1. Rh1 Ti1 Zn2 [No. 11]: r²SCAN free-carrier plasma frequency 3.69 eV, RMS Fermi velocity 3.63 ×10⁵ m/s, resistivity–mean free path product (ρλ) 14.7 ×10⁻¹⁶ Ω m², lowest plasma frequency ω_p 3.02 eV, largest principal plasma frequency 4.70 eV, resistivity scaling figure of merit ρλ for the best axis 10.5 ×10⁻¹⁶ Ω m²
2. AgAu6Zn6 [P6/mmm]: r²SCAN free-carrier plasma frequency 6.69 eV, RMS Fermi velocity 10.0 ×10⁵ m/s, resistivity–mean free path product (ρλ) 11.6 ×10⁻¹⁶ Ω m², lowest plasma frequency ω_p 6.34 eV, largest principal plasma frequency 7.33 eV, resistivity scaling figure of merit ρλ for the best axis 10.3 ×10⁻¹⁶ Ω m²
3. Mn1 Ru1 V2 [No. 225]: r²SCAN free-carrier plasma frequency 4.53 eV, RMS Fermi velocity 3.76 ×10⁵ m/s, resistivity–mean free path product (ρλ) 9.49 ×10⁻¹⁶ Ω m², spin polarization P of the electric current 27 %
4. Hf5ZrN3 [C2/m]: r²SCAN free-carrier plasma frequency 3.96 eV, RMS Fermi velocity 4.84 ×10⁵ m/s, resistivity–mean free path product (ρλ) 15.6 ×10⁻¹⁶ Ω m², lowest plasma frequency ω_p 3.06 eV, largest principal plasma frequency 5.28 eV, resistivity scaling figure of merit ρλ for the best axis 8.98 ×10⁻¹⁶ Ω m²
5. Co8 Nb3 Pt1 [No. 156]: r²SCAN free-carrier plasma frequency 2.21 eV, RMS Fermi velocity 1.58 ×10⁵ m/s, resistivity–mean free path product (ρλ) 17.8 ×10⁻¹⁶ Ω m², lowest plasma frequency ω_p 1.74 eV, largest principal plasma frequency 2.41 eV, resistivity scaling figure of merit ρλ for the best axis 15.4 ×10⁻¹⁶ Ω m²
6. Hf1 Ni10 Zr1 [No. 47]: r²SCAN free-carrier plasma frequency 4.00 eV, RMS Fermi velocity 3.05 ×10⁵ m/s, resistivity–mean free path product (ρλ) 10.5 ×10⁻¹⁶ Ω m², lowest plasma frequency ω_p 3.72 eV, largest principal plasma frequency 4.43 eV, resistivity scaling figure of merit ρλ for the best axis 8.21 ×10⁻¹⁶ Ω m²
7. TaV4Sb4 [I4/m]: r²SCAN free-carrier plasma frequency 1.46 eV, RMS Fermi velocity 1.96 ×10⁵ m/s, resistivity–mean free path product (ρλ) 48.0 ×10⁻¹⁶ Ω m², lowest plasma frequency ω_p 1.16 eV, largest principal plasma frequency 1.93 eV, resistivity scaling figure of merit ρλ for the best axis 28.6 ×10⁻¹⁶ Ω m²
8. Ca3 In8 [No. 12]: r²SCAN free-carrier plasma frequency 5.23 eV, RMS Fermi velocity 7.96 ×10⁵ m/s, resistivity–mean free path product (ρλ) 15.5 ×10⁻¹⁶ Ω m², lowest plasma frequency ω_p 4.00 eV, largest principal plasma frequency 5.75 eV, resistivity scaling figure of merit ρλ for the best axis 12.7 ×10⁻¹⁶ Ω m²